Ti5C4N (R-3m), point defect B_C (site 2 of 2), 1 in 16; r2SCAN; cell length a 3.054 Å; c-axis lattice parameter 37.36 Å; average distance from the dopant site to its 6 nearest neighbors 2.189 Å; atomic volume change ΔΩ/Ω0 0.587 %
Li2PdTeO6 (R3), As substituting for Te, 1 in 4; r2SCAN; substitutional energy 0.70 eV
CdHg3Zn3Te7 (R3m), point defect Zn_Hg (q = 0) (site 2 of 3), 42-atom cell, from the pure elements; HSE06 (remark: doubtful: it includes the strain energy of another functional's geometry); E_form -0.73 eV
BaMgAu, (101) film, about 12 Å thick (on the ordered crystal's own axes), with Si for the outermost Au; BEEF-vdW; D(E) averaged from about 0.2 eV below to about 0.2 eV above EF 0.691 states/eV per atom
ordered Hf0.5Ti1.5C (P-3m1), point defect V_Ti (q = 0), 36-atom cell; r2SCAN+SOC; D(E) averaged from about 0.4 eV below to about 0.4 eV above EF 0.723 states/eV per atom
Fe2Pd3Au (P4/mmm); HSE06; calculated energy band gap 0.00 eV
KAuSe (Cmcm), (010) surface, 4.1 Å film; HSE06; avg. NN distance rNN 2.717 Å; film thickness measured between the outermost atomic centers 3.328 Å; minimum atomic pair distance r_min 2.431 Å
Al2Ga3N3As2 (C2); PET-MAD-S 1.6 (machine-learned potential); formation energy -0.55 eV per atom